- monoclinic La₂Si₂O₇ in C2/m, P_Si center: DD-RSH-CAM trap level Et − Ev (+1/-1) 6.66 eV, trap depth Ec − Et (+1/-1) 1.47 eV